First-principles data

Calculations on CsLiAg2Te2 (space group P-3m1) with GGA-PBEsol yield a calculated min. direct gap of 0.703 eV. Calculations on Ag2CdGeSeS3 (space group Cm) with r²SCAN yield an average distance d_avg from S to the 4 nearest atoms of 2.469 Å and an average distance d_avg from Se to the 4 nearest atoms of 2.600 Å. Calculations on rock-salt scandium nitride (+3% (110) biaxial strain, out-of-plane dimension fixed) with LAK yield a calculated electronic band gap of 0.55 eV. In the lab, unstrained ScN (Fm-3m) shows a band gap of 0.9 eV. With SG4, we obtain for CsMg4P2As (space group P4/mmm) a Debye temperature from elastic wave velocities of 288.1 K. Calculations on tin sesquiselenide (space group C2/m) with DFT-LDA yield a near-Fermi-level density of states (DOS, window half-width ≈ 0.4 eV) of 0.397 states/eV per atom. Calculations on ordered Cd0.5Mg0.5S (space group P4/mmm) with GGA-PBEsol (remark: doubtful: the gap is so narrow that the bands may be crossed or inverted) yield a calculated electronic band gap of 0.08 eV. With r2SCAN+rVV10, we obtain for YMn2Si2 (space group Fmmm) a total magnetic moment per atom of 0.88 Bohr magnetons per atom. With HSE, we obtain for cadmium telluride (space group P42/mnm) a calculated electronic band gap of 1.64 eV. When CdTe (phase not stated) is measured, the band gap is 1.5 eV (bulk crystal). Calculations on CeNiAs (space group P63/mmc) with SevenNet-0 (machine-learned potential) (remark: without LO-TO splitting) yield a maximum zone-center phonon frequency (no LO-TO splitting) of 249 1/cm. Calculations on Ba2LuAgO4 (space group P4/mmm) with MACE-MPA-0+D3(BJ) (machine-learned potential) yield a formation enthalpy of -2.64 eV atom⁻¹. With MS-B86bl, we obtain for Ir6Zn3Al2Ga (space group Immm) a cell volume per atom of 13.5 A^3/atom. Calculations on Y3Au2In (space group P4/mmm) with SevenNet-0 (machine-learned potential) yield a cell volume per atom of 24.8 A^3/atom. Calculations on BaMg2Cu2 (space group I4/mmm) with rSCAN yield a calculated electronic band gap of 0.00 eV. Calculations on CsFeF6 (space group R-3m) with WC yield a total magnetic moment per atom of 0.38 Bohr magnetons per atom. With MN15, we obtain for NaAgYInI6 (space group R3) a calculated electronic band gap of 4.71 eV. With r²SCAN, we obtain for LiAuPbTe2 (space group P2/c) an ε_∞ (isotropic average) of 10.71 and a long-wavelength index of refraction (isotropic average) of 3.273. With r²SCAN, we obtain for In5Ga2P3Sb4 (space group R3m) a cell length a of 4.354 Å, a lattice constant c of 75.32 Å, a calculated density of 5.211 g/cm3 and a mean NN distance of 2.632 Å. Calculations on Sr2MnO2Cl2 (space group I4/mmm) with HSE yield a maximum local spin moment of 4.297 Bohr magnetons. Calculations on GeHfN2O (space group Cm) with HSE yield a calculated min. direct gap of 3.619 eV. Calculations on PbRuTeO6 (space group P312) (+2% biaxial strain in the (0001) plane) with r²SCAN yield a wavenumber of the lowest-lying optical phonon at the Brillouin zone centre (negative if imaginary) of 69.28 1/cm. With HSE, we obtain for ordered Mg0.5Zn0.5S (space group R3m) (lattice fixed to that of MgZnSe2) a calculated min. direct gap of 2.981 eV. With HISS, we obtain for TiPd2Sn (space group I4/mmm) a calculated electronic band gap of 0.00 eV. With r²SCAN, we obtain for Hf2TaNbSiGe (space group C2/c) a calculated density of 11.26 g/cm3, a mean NN distance of 2.737 Å, a cell length a of 5.422 Å, a lattice parameter b of 14.68 Å, a lattice constant c of 5.422 Å and a β (conventional cell) of 91.10 °. With r²SCAN, we obtain for TiV2Ga3 (space group Cmmm) (-1.2% [010] uniaxial strain) a cell volume per atom of 14.2 A^3/atom.